GdAu2Al (Fm-3m)
functional: r²SCAN
D_calc: 12.01 g/cm^3
energy relative to the most stable decomposition products: 116 meV per atom
E_coh: 4.30 eV atom⁻¹
total DOS at the Fermi energy: 0.41 per eV per atom

monoclinic MnMoO4·H2O (C2/c)
functional: r2SCAN+U+rVV10
formation energy from the elements: -1.70 eV atom⁻¹

monoclinic Hf3ZrCl4 (Pm)
functional: r2SCAN+D4
V/N: 22.3 Å³/atom

orthorhombic K2CoO3 (Cmcm)
functional: r2SCAN+U+rVV10
V/N: 17.6 Å³/atom